Simulation summary

- TaNb5 in Cmmm: HSE06 hybrid DFT lowest Γ-point phonon frequency excluding acoustic modes (imaginary reported as negative) 111.0 cm^-1
- cubic InPd3 in Pm-3m, +1.5% biaxial strain parallel to (111): DFT (PBEsol) atomic volume 15.9 Å³ per atom
- orthorhombic ordered K0.25Rb0.75ClF in Amm2: DFT (PBEsol) static relative permittivity 8.6
- orthorhombic Cu3Au in Pmm2, lattice parameters set to AuAg3 values: HSE12s mean density of states in a window of roughly ±0.2 eV centred on EF 0.232 states/eV per atom, average Fermi velocity 12.21 10⁵ m/s
- LaYAl2 in P4/mmm: HISS lowest Γ-point phonon frequency excluding acoustic modes (imaginary reported as negative) 99.06 cm^-1
- TaNiSi4 in R-3m: DFT (PBEsol) (remark: doubtful) intraband plasma energy for polarisation parallel to the basal plane 4.543 eV, Drude ħω_p (c-axis component) 5.402 eV, ρ0 × λ (∥ c) 10.37 10⁻¹⁶ Ω m²
- trigonal MoHfS3Te in P3m1, at a pressure of 2 GPa: r2SCAN meta-GGA mean density of states in a window of roughly ±0.2 eV centred on EF 0.555 states/eV per atom
- 9R-BaRuO3 in R-3m, -3.6% uniaxial strain along [11-20]: optB88-vdW (remark: doubtful: the average over energy may be far from the value at the Fermi level itself, and can even change the other way) mean density of states in a window of roughly ±0.4 eV centred on EF 0.614 states/eV per atom
- rock-salt ScSe in Fm-3m, +1.5% biaxial strain in the (110) plane, other dimensions held: SevenNet-l3i5 (machine-learned potential) (remark: without LO-TO splitting) highest optical phonon frequency at Γ 220 cm^-1
- LuZrPSe in R3m, on the lattice of ScZrPSe: LAK mean density of states in a window of roughly ±0.2 eV centred on EF 0.265 states/eV per atom, average Fermi velocity 3.420 10⁵ m/s
- tetragonal IrRuSrSi2 in I-4m2: PET-OMat-S (machine-learned potential) formation energy per atom -0.79 eV atom⁻¹
- cubic IrTaSi in F-43m, uniaxial [111] strain of -1.5%: r2SCAN meta-GGA strain energy 3.741 meV per atom, axial stress under uniaxial loading (tensile positive) -4.607 GPa